Calculations on a thin (110)-oriented layer of PtAu3 (~8 Å thick ({100} of the parent cubic lattice), outermost Au replaced by Ag) with MS-B86bl yield a work function φ of 4.45 eV.